Relaxed structures from a DFT study of these cases:
- Sn in place of one Si atom in the top plane of the Si/Ti-terminated TiSi(210) surface; axes b < c < a
- Sn in place of one Si atom 0.7 Å below the Si/Ti-terminated TiSi(210) surface; axes b < c < a
- Sn in place of one Si atom 3.4 Å below the Si/Ti-terminated TiSi(210) surface; axes b < c < a
- Sn in place of one Si atom 5.0 Å below the Si/Ti-terminated TiSi(210) surface; axes b < c < a

They can include metastable forms, forms that only their symmetry keeps from distorting, and reference structures, such as a clean host or a free molecule. Many lattices were held, and may come from another functional. Learned potentials proposed many of the starting structures, and made any amorphous part.

A slab (39 Si, 1 Sn and 40 Ti atoms), relaxed in rev-vdW-DF2 with the first 24 atoms held:
80
Lattice="10.9641 0 0 -4.5495 8.8918 0 0 0 24" pbc="T T F"
Si 2.249 3.132 5.5
Si 7.063 4.437 5.5
Si -0.026 7.578 5.5
Si 4.788 8.883 5.5
Ti 0.701 1.08 5.642
Ti 4.493 4.382 5.642
Ti -1.574 5.526 5.642
Ti 2.218 8.828 5.642
Ti 3.853 1.25 6.136
Ti 8.75 2.393 6.136
Ti 1.578 5.696 6.136
Ti 6.475 6.839 6.136
Si 6.18 2.338 6.278
Si 0.03 3.644 6.278
Si 3.905 6.785 6.278
Si -2.245 8.089 6.278
Si -0.157 1.901 7.926
Si 4.657 3.206 7.926
Si -2.432 6.347 7.926
Si 2.382 7.652 7.926
Ti 2.087 3.151 8.068
Ti 6.984 4.295 8.068
Ti -0.188 7.597 8.068
Ti 4.709 8.741 8.068
Ti 1.445 0.032 8.577
Ti 6.353 1.152 8.581
Ti -0.83 4.478 8.576
Ti 4.079 5.598 8.575
Si 3.772 1.113 8.701
Si 8.593 2.407 8.7
Si 1.498 5.56 8.697
Si 6.319 6.854 8.698
Si 8.407 0.679 10.367
Si 2.264 1.978 10.368
Si 6.135 5.124 10.361
Si -0.011 6.425 10.365
Ti -0.313 1.919 10.494
Ti 4.586 3.067 10.495
Ti -2.586 6.366 10.493
Ti 2.31 7.514 10.493
Ti 7.75 3.241 10.976
Ti 1.684 4.39 10.97
Ti 5.475 7.686 10.973
Ti -0.592 8.838 10.983
Si -0.885 4.325 11.139
Si 3.923 5.639 11.143
Si -3.16 8.77 11.143
Si 6.196 1.2 11.158
Si -0.135 0.772 12.755
Si 3.76 3.875 12.757
Si -2.409 5.215 12.752
Si 1.481 8.325 12.756
Ti 5.973 5.165 12.95
Ti 8.248 0.715 12.962
Ti 2.202 1.815 12.961
Ti -0.075 6.265 12.953
Ti -0.728 3.163 13.438
Ti 3.076 6.448 13.442
Ti -2.996 7.604 13.438
Ti 5.349 1.996 13.481
Si 7.643 3.153 13.544
Si 1.553 4.346 13.533
Si 5.375 7.602 13.543
Si -0.715 8.793 13.566
Ti -0.178 0.642 15.263
Ti 3.61 3.955 15.262
Ti -2.451 5.083 15.256
Ti 1.364 8.287 15.257
Si 1.336 2.742 15.429
Si 6.216 3.942 15.394
Si -0.95 7.166 15.437
Si 3.939 8.369 15.432
Ti 2.876 0.791 15.696
Ti 7.965 1.931 15.691
Ti 0.708 5.288 15.683
Ti 5.618 6.358 15.69
Si -0.88 3.216 16.116
Si 3.004 6.289 16.121
Si -3.195 7.618 16.114
Sn 5.264 1.797 16.561

A slab (39 Si, 1 Sn and 40 Ti atoms), relaxed in rev-vdW-DF2 with the first 24 atoms held:
80
Lattice="10.9641 0 0 -4.5495 8.8918 0 0 0 24" pbc="T T F"
Si 2.249 3.132 5.5
Si 7.063 4.437 5.5
Si -0.026 7.578 5.5
Si 4.788 8.883 5.5
Ti 0.701 1.08 5.642
Ti 4.493 4.382 5.642
Ti -1.574 5.526 5.642
Ti 2.218 8.828 5.642
Ti 3.853 1.25 6.136
Ti 8.75 2.393 6.136
Ti 1.578 5.696 6.136
Ti 6.475 6.839 6.136
Si 6.18 2.338 6.278
Si 0.03 3.644 6.278
Si 3.905 6.785 6.278
Si -2.245 8.089 6.278
Si -0.157 1.901 7.926
Si 4.657 3.206 7.926
Si -2.432 6.347 7.926
Si 2.382 7.652 7.926
Ti 2.087 3.151 8.068
Ti 6.984 4.295 8.068
Ti -0.188 7.597 8.068
Ti 4.709 8.741 8.068
Ti 1.445 0.03 8.578
Ti 6.355 1.152 8.575
Ti -0.83 4.479 8.582
Ti 4.077 5.597 8.573
Si 3.774 1.111 8.699
Si 8.594 2.41 8.699
Si 1.494 5.562 8.697
Si 6.319 6.853 8.698
Si 8.411 0.681 10.363
Si 2.264 1.976 10.361
Si 6.134 5.124 10.362
Si -0.01 6.429 10.379
Ti -0.312 1.924 10.493
Ti 4.587 3.065 10.488
Ti -2.59 6.36 10.502
Ti 2.312 7.516 10.493
Ti 7.752 3.246 10.973
Ti 1.682 4.389 10.963
Ti 5.474 7.686 10.97
Ti -0.59 8.842 10.986
Si 6.201 1.196 11.141
Si 3.922 5.641 11.14
Si -3.157 8.765 11.147
Si -0.889 4.333 11.152
Si -0.135 0.771 12.747
Si 3.758 3.877 12.744
Si -2.4 5.236 12.794
Si 1.474 8.326 12.76
Ti 2.21 1.812 12.943
Ti 5.971 5.159 12.95
Ti 8.244 0.716 12.957
Ti -0.068 6.265 12.978
Ti 5.348 2 13.436
Ti -0.731 3.157 13.44
Ti 3.069 6.444 13.445
Si 7.644 3.16 13.539
Si 1.554 4.335 13.515
Ti -3.007 7.611 13.463
Si 5.365 7.602 13.534
Si -0.714 8.776 13.579
Ti -0.219 0.663 15.246
Ti 3.611 3.903 15.251
Ti -2.503 5.048 15.305
Ti 1.414 8.424 15.268
Si 1.319 2.699 15.4
Si 6.185 3.918 15.429
Si 3.944 8.37 15.43
Ti 2.953 0.88 15.685
Ti 7.89 1.915 15.681
Ti 0.81 5.162 15.708
Ti 5.594 6.339 15.672
Si 5.26 1.856 16.109
Si -0.903 3.175 16.103
Si 3.026 6.279 16.109
Sn -0.849 7.154 16.084
Si -3.318 7.695 16.137

A slab (39 Si, 1 Sn and 40 Ti atoms), relaxed in rev-vdW-DF2 with the first 24 atoms held:
80
Lattice="10.9641 0 0 -4.5495 8.8918 0 0 0 24" pbc="T T F"
Si 2.249 3.132 5.5
Si 7.063 4.437 5.5
Si -0.026 7.578 5.5
Si 4.788 8.883 5.5
Ti 0.701 1.08 5.642
Ti 4.493 4.382 5.642
Ti -1.574 5.526 5.642
Ti 2.218 8.828 5.642
Ti 3.853 1.25 6.136
Ti 8.75 2.393 6.136
Ti 1.578 5.696 6.136
Ti 6.475 6.839 6.136
Si 6.18 2.338 6.278
Si 0.03 3.644 6.278
Si 3.905 6.785 6.278
Si -2.245 8.089 6.278
Si -0.157 1.901 7.926
Si 4.657 3.206 7.926
Si -2.432 6.347 7.926
Si 2.382 7.652 7.926
Ti 2.087 3.151 8.068
Ti 6.984 4.295 8.068
Ti -0.188 7.597 8.068
Ti 4.709 8.741 8.068
Ti 1.443 0.029 8.584
Ti 6.352 1.151 8.581
Ti -0.83 4.481 8.569
Ti 4.078 5.596 8.582
Si 3.772 1.113 8.705
Si 8.592 2.407 8.702
Si 1.499 5.56 8.698
Si 6.312 6.85 8.701
Si 8.409 0.676 10.371
Si 2.265 1.978 10.377
Si 6.149 5.125 10.395
Ti -2.577 6.404 10.412
Si -0.002 6.426 10.377
Ti -0.307 1.901 10.492
Ti 4.59 3.07 10.502
Ti 2.317 7.515 10.503
Ti 7.755 3.22 10.985
Ti 1.694 4.394 10.977
Ti 5.475 7.69 10.987
Ti -0.584 8.838 10.992
Si -0.84 4.286 11.114
Si 6.199 1.201 11.157
Si 3.926 5.637 11.155
Si -3.159 8.771 11.161
Si -0.159 0.782 12.769
Si 3.717 3.853 12.762
Si 1.506 8.353 12.779
Sn -2.429 5.342 12.85
Ti 8.249 0.705 12.974
Ti 2.185 1.804 12.98
Ti 5.854 5.13 13.021
Ti 0.057 6.304 12.979
Ti 5.323 2.004 13.47
Ti -0.721 3.127 13.481
Ti 3.06 6.434 13.455
Si 7.609 3.085 13.608
Si 1.546 4.322 13.566
Si 5.356 7.599 13.564
Ti -3.038 7.796 13.552
Si -0.7 8.79 13.578
Ti -0.191 0.634 15.292
Ti 3.609 3.902 15.283
Ti 1.339 8.351 15.296
Si 1.327 2.721 15.477
Si 6.188 3.909 15.514
Ti -2.475 5.052 15.492
Si -0.95 7.174 15.5
Si 3.921 8.362 15.456
Ti 2.958 0.823 15.728
Ti 0.692 5.27 15.708
Ti 5.611 6.356 15.716
Ti 7.883 1.9 15.764
Si 5.252 1.822 16.148
Si 2.991 6.273 16.129
Si -0.904 3.163 16.169
Si -3.194 7.646 16.201

A slab (39 Si, 1 Sn and 40 Ti atoms), relaxed in rev-vdW-DF2 with the first 24 atoms held:
80
Lattice="10.9641 0 0 -4.5495 8.8918 0 0 0 24" pbc="T T F"
Si 2.249 3.132 5.5
Si 7.063 4.437 5.5
Si -0.026 7.578 5.5
Si 4.788 8.883 5.5
Ti 0.701 1.08 5.642
Ti 4.493 4.382 5.642
Ti -1.574 5.526 5.642
Ti 2.218 8.828 5.642
Ti 3.853 1.25 6.136
Ti 8.75 2.393 6.136
Ti 1.578 5.696 6.136
Ti 6.475 6.839 6.136
Si 6.18 2.338 6.278
Si 0.03 3.644 6.278
Si 3.905 6.785 6.278
Si -2.245 8.089 6.278
Si -0.157 1.901 7.926
Si 4.657 3.206 7.926
Si -2.432 6.347 7.926
Si 2.382 7.652 7.926
Ti 2.087 3.151 8.068
Ti 6.984 4.295 8.068
Ti -0.188 7.597 8.068
Ti 4.709 8.741 8.068
Ti 4.095 5.586 8.481
Ti 1.453 0.031 8.588
Ti 6.355 1.157 8.592
Ti -0.831 4.477 8.582
Si 3.778 1.115 8.703
Si 8.595 2.41 8.712
Si 1.495 5.56 8.712
Si 6.323 6.855 8.703
Si 8.412 0.681 10.383
Si 2.274 1.974 10.375
Si 6.202 5.104 10.366
Si -0.036 6.408 10.375
Ti 2.178 7.633 10.449
Ti -0.305 1.92 10.512
Ti 4.596 3.046 10.513
Ti -2.585 6.383 10.51
Ti 7.756 3.228 11.004
Ti 1.573 4.319 10.999
Ti 5.567 7.769 10.974
Ti -0.575 8.839 10.99
Si 6.198 1.216 11.183
Si -0.926 4.32 11.159
Sn 3.84 5.735 11.162
Si -3.122 8.789 11.173
Si -0.135 0.771 12.787
Si -2.415 5.222 12.786
Si 1.479 8.324 12.794
Si 3.764 3.81 12.856
Ti 8.243 0.721 12.991
Ti 2.189 1.814 12.99
Ti 5.988 5.148 13.017
Ti -0.08 6.259 12.982
Ti 5.363 1.981 13.502
Ti -0.733 3.157 13.47
Ti -3.012 7.606 13.469
Si 7.643 3.159 13.583
Si 1.544 4.337 13.585
Ti 3.026 6.463 13.631
Si 5.354 7.6 13.565
Si -0.727 8.788 13.573
Ti -0.192 0.639 15.298
Ti 3.606 3.931 15.348
Ti -2.464 5.085 15.297
Ti 1.338 8.367 15.313
Si 1.327 2.726 15.484
Si 6.2 3.927 15.492
Si -0.946 7.172 15.472
Si 3.923 8.376 15.499
Ti 2.966 0.827 15.726
Ti 7.89 1.921 15.733
Ti 0.696 5.276 15.742
Ti 5.614 6.368 15.725
Si -0.91 3.195 16.144
Si -3.182 7.641 16.14
Si 5.265 1.841 16.164
Si 2.989 6.293 16.24
